Simulation summary

Within r²SCAN, a S-on-O substitution in α-Al2O3 (R-3c) (net spin 1 μB at charge +3 and 0 μB at charge +2, in a metastable form at charge +3) (remark: one charge is never the lowest (negative U); one charge would lose its carrier to a band; such energies were too low in their lab check) is found to have a vertical emission energy for recombination of a conduction band electron with the defect in charge state +3 of 5.79 eV and a vertical hole photoionization energy of the defect in charge state +3 of 1.36 eV.
Within HSE, a Re-on-Ga substitution in ZnGaInO4 (P2/m) (with its cations ordered, net spin 1 μB at charge +3 and 2 μB at charge +2) (remark: such energies were too low in their lab check) is found to have a vertical emission energy for recombination of a conduction band electron with the defect in charge state +3 of 0.83 eV, a vertical electron photoionization energy of the defect in charge state +2 of 2.82 eV, a vertical transition energy for radiative hole capture, initial charge state +2 of 0.20 eV and a vertical hole photoionization energy of the defect in charge state +3 of 2.19 eV.
An Al-on-Si substitution in alpha-quartz SiO2 (P3221) (net spin 2 μB at charge +1 and 1 μB at charge 0) was studied in HISS (remark: such values missed their lab check), where its vertical emission energy for recombination of a conduction band electron with the defect in charge state +1 equals 6.52 eV and its vertical hole photoionization energy of the defect in charge state +1 equals 2.45 eV.
Co on Hf's site in HfZrO4 (Pc) (net spin 2 μB at charge +1 and 3 μB at charge 0, in a metastable form at charge 0) was studied in r²SCAN (remark: the same atoms are lower as another defect; a lower electronic state was found; such energies were too low in their lab check), where its vertical emission energy for recombination of a conduction band electron with the defect in charge state +1 equals 2.83 eV.
A Ga-site vacancy complexed with a N-site vacancy in wurtzite GaN (net spin 0 μB at charge 0 and 1 μB at charge -1) was studied in DD-r2SCAN (remark: a lower electronic state was found; such values missed their lab check), where its vertical emission energy for recombination of a conduction band electron with the defect in charge state 0 equals 0.62 eV and its vertical hole photoionization energy of the defect in charge state 0 equals 3.08 eV.
Within r²SCAN, a Hg-on-Zr substitution in monoclinic ZrO2 (P21/c) (net spin 1 μB at charge -1 and 0 μB at charge -2) (remark: one charge is never the lowest (negative U); such energies were too low in their lab check) is found to have a vertical emission energy for recombination of a conduction band electron with the defect in charge state -1 of 2.46 eV and a vertical electron photoionization energy of the defect in charge state -2 of 3.93 eV.
Within DD-r2SCAN, a Nb-on-Si substitution in β-Si3N4 (P63/m) (net spin 2 μB at charge -1 and 1 μB at charge -2) (remark: such values missed their lab check) is found to have a vertical emission energy for recombination of a conduction band electron with the defect in charge state -1 of 0.16 eV, a vertical electron photoionization energy of the defect in charge state -2 of 2.35 eV, a vertical transition energy for radiative hole capture, initial charge state -2 of 4.60 eV and a vertical hole photoionization energy of the defect in charge state -1 of 6.79 eV.
Within HSE, a S-on-O substitution in monoclinic HfO2 (P21/c) (on the O site with 3 Hf neighbours at a mean 2.08 Å, net spin 0 μB at charge +8 and 1 μB at charge +7) (remark: it has rearranged away from the named sites; the same atoms are lower as another defect; one charge is never the lowest (negative U); an unsure charge correction; such energies were too low in their lab check) is found to have a vertical emission energy for recombination of a conduction band electron with the defect in charge state +8 of 1.70 eV.
Pt on a lattice site complexed with an interstitial Na atom in diamond cubic Si (net spin 1 μB at charge 0 and 0 μB at charge -1) was studied in HSE (remark: the spin is unsure; such energies were too low in their lab check), where its vertical emission energy for recombination of a conduction band electron with the defect in charge state 0 equals 0.12 eV, its vertical electron photoionization energy of the defect in charge state -1 equals 0.40 eV, its vertical transition energy for radiative hole capture, initial charge state -1 equals 0.74 eV and its vertical hole photoionization energy of the defect in charge state 0 equals 1.02 eV.
Within HSE, a Li-on-Ga substitution in monoclinic Ga2O3 (on the Ga site with 6 O neighbours at a mean 2.00 Å, net spin 1 μB at charge -1 and 0 μB at charge -2, in a metastable form at charge -1) (remark: the host also self-traps holes; such energies were too low in their lab check) is found to have a vertical transition energy for radiative hole capture, initial charge state -2 of 0.54 eV and a vertical hole photoionization energy of the defect in charge state -1 of 2.61 eV.
Within r²SCAN, a vacancy of Hf in HfSiO4 (I41/amd) (net spin 2 μB at charge +2 and 1 μB at charge +1, in a metastable form at charge +1) (remark: one charge would lose its carrier to a band; such energies were too low in their lab check) is found to have a vertical emission energy for recombination of a conduction band electron with the defect in charge state +2 of 5.18 eV and a vertical hole photoionization energy of the defect in charge state +2 of 0.81 eV.
Within DD-r2SCAN, Co on Ge's site in diamond-cubic Ge (Fd-3m) (net spin 1 μB at charge 0 and 2 μB at charge -1) (remark: may be a broken-symmetry spin state; depends on the cell's size; such values missed their lab check) is found to have a vertical emission energy for recombination of a conduction band electron with the defect in charge state 0 of 0.49 eV, a vertical electron photoionization energy of the defect in charge state -1 of 0.55 eV, a vertical transition energy for radiative hole capture, initial charge state -1 of 0.16 eV and a vertical hole photoionization energy of the defect in charge state 0 of 0.22 eV.
A Ge-on-N substitution in wurtzite AlN (net spin 1 μB at charge +4 and 2 μB at charge +3) was studied in DD-r2SCAN (remark: one charge is never the lowest (negative U); an unsure charge correction; such values missed their lab check), where its vertical emission energy for recombination of a conduction band electron with the defect in charge state +4 equals 3.55 eV, its vertical electron photoionization energy of the defect in charge state +3 equals 6.51 eV, its vertical transition energy for radiative hole capture, initial charge state +3 equals 0.13 eV and its vertical hole photoionization energy of the defect in charge state +4 equals 3.10 eV.
Within HSE, an O-site vacancy in A-La2O3 (on the O site with 6 La neighbours at a mean 2.73 Å, net spin 0 μB at charge 0 and 1 μB at charge -1) (remark: one charge is never the lowest (negative U); the host also self-traps holes; such energies were too low in their lab check) is found to have a vertical transition energy for radiative hole capture, initial charge state -1 of 4.06 eV.
Within DD-r2SCAN, a Si-site vacancy in zinc-blende Si0.5Ge0.5 (an ordered alloy, net spin 3 μB at charge -1 and 2 μB at charge -2) (remark: the spin is unsure; such values missed their lab check) is found to have a vertical emission energy for recombination of a conduction band electron with the defect in charge state -1 of 0.10 eV, a vertical electron photoionization energy of the defect in charge state -2 of 0.43 eV, a vertical transition energy for radiative hole capture, initial charge state -2 of 0.66 eV and a vertical hole photoionization energy of the defect in charge state -1 of 0.99 eV.
Within HSE, F on C's site next to a vacancy of Si in 4H-SiC (P63mc) (on the hexagonal site of C and the quasi-cubic site of Si, net spin 1 μB at charge 0 and 0 μB at charge -1) (remark: such energies were too low in their lab check) is found to have a vertical emission energy for recombination of a conduction band electron with the defect in charge state 0 of 0.71 eV, a vertical electron photoionization energy of the defect in charge state -1 of 1.46 eV, a vertical transition energy for radiative hole capture, initial charge state -1 of 1.69 eV and a vertical hole photoionization energy of the defect in charge state 0 of 2.43 eV.
Within HISS, a P-on-O substitution in periclase (MgO) (net spin 0 μB at charge +3 and 1 μB at charge +2) (remark: it has rearranged away from the named sites; a lower electronic state was found; one charge is never the lowest (negative U); such values missed their lab check) is found to have a vertical emission energy for recombination of a conduction band electron with the defect in charge state +3 of 1.53 eV and a vertical hole photoionization energy of the defect in charge state +3 of 6.28 eV.